Calculated properties

When Cr₂In₂C (P6₃/mmc) is calculated with PET-OMat-S (machine-learned potential), the minimum optical phonon frequency ω_min at the Γ point (imaginary modes negative) is 23.37 cm^-1.
When SrGa2 (P6/mmm) (+1.5% uniaxial strain along [1-100]) is calculated with MACE-MPA-0 (machine-learned potential), the minimum optical phonon frequency ω_min at the Γ point (imaginary modes negative) is 84.83 cm^-1.
When Bi6Se5 (C2/m) is calculated with DFT-r2SCAN, the minimum optical phonon frequency ω_min at the Γ point (imaginary modes negative) is -87.52 cm^-1.
When ZnSiS (P3m1) is calculated with rev-vdW-DF2, the minimum optical phonon frequency ω_min at the Γ point (imaginary modes negative) is 103.7 cm^-1.
We ran MACE-MPA-0 (machine-learned potential) on AlGa₂NAs₂ (Imm2) (remark: doubtful: it relaxed to a cell whose proportions differ from the given one's by over 8%) and found that its minimum optical phonon frequency ω_min at the Γ point (imaginary modes negative) is 70.09 cm^-1.
When NbCo₄Ru₅ (P4/mmm) is calculated with PET-OMat-S (machine-learned potential), the minimum optical phonon frequency ω_min at the Γ point (imaginary modes negative) is 57.16 cm^-1.
When Co₄PdNi (Cm) is calculated with MACE-MPA-0 (machine-learned potential), the minimum optical phonon frequency ω_min at the Γ point (imaginary modes negative) is 117.9 cm^-1.
When wurtzite InAs (P6₃mc) is calculated with DFT-r2SCAN, the minimum optical phonon frequency ω_min at the Γ point (imaginary modes negative) is 41.81 cm^-1.
We ran MACE-MPA-0 (machine-learned potential) on Ag2In2STe3 (C2) and found that its minimum optical phonon frequency ω_min at the Γ point (imaginary modes negative) is 31.61 cm^-1.
We ran PET-OMat-S (machine-learned potential) on Ti₂Ni₄CdGa (P4/mmm) and found that its minimum optical phonon frequency ω_min at the Γ point (imaginary modes negative) is 57.40 cm^-1.
We ran PET-OMat-S (machine-learned potential) on Li3PO4 (I-42m) and found that its minimum optical phonon frequency ω_min at the Γ point (imaginary modes negative) is 242.5 cm^-1.
When TiRhCoPb (F-43m) is calculated with DFT-HSE06 (remark: not the ground state), the minimum optical phonon frequency ω_min at the Γ point (imaginary modes negative) is 164.3 cm^-1.